First-principles data

Calculations on a substitutional As impurity at the O site ($\mathrm{As_{O}}$) in rock salt calcium oxide (site fraction 1/16) with DFT (PBEsol) yield a net spin moment of the cell of 1 μB and a largest spin moment on one atom of 0.436 μB.
With r²SCAN+rVV10, we obtain for a substitutional Sn impurity at the Bi site ($\mathrm{Sn_{Bi}}$) (site 2 of 2) in ScBi$_2$InO$_6$ [R3] (site fraction 1/8) a net spin moment of the cell of 1 μB and a largest spin moment on one atom of 0.208 μB.
With DFT (r2SCAN), we obtain for a substitutional Si impurity at the As site ($\mathrm{Si_{As}}$) (site 5 of 6) in Ga$_5$BAs$_6$ [P1] (site fraction 1/24) (remark: doubtful) a substitution energy of 0.95 eV.
Calculations on the (11-20) surface of 15R-ZnS [R3m] (3.8 Å film) with DFT (r2SCAN) yield an electron affinity of 2.91 eV. When ZnS (phase not stated) is measured, the electron affinity is 3.9 eV (300 K).